Simulation summary

CrVAsO6 (#5) by DFT (r2SCAN) => magnetization M 0.00 μB/atom
NaEuBO3 (C2/c) by DFT (r2SCAN) (remark: the magnetic order is undecided) => magnetization M 1.17 μB/atom